Crystal, System, Theory, Remark, Harmonic wavenumber [cm-1]
α-cristobalite SiO2(101) with 4.9 single silanols per nm², "gain peak (mostly the O-H stretch of weakly hydrogen-bonded OH bonded to Si) in the infrared difference spectrum (after less before, reacting groups only, field normal to the surface, 20 cm-1 line width) of the step Si-O-H* + HfCl4 → Si-O-HfCl3* + HCl (earlier: SiCl4 binds at O-H and loses Cl as HCl, then H2O replaces the grafted group's Cl with OH, releasing HCl (three times)), 1.6 nm² cell", r2SCAN+rVV10, such values missed their lab check in r2SCAN+rVV10; the product may have lower forms, 3603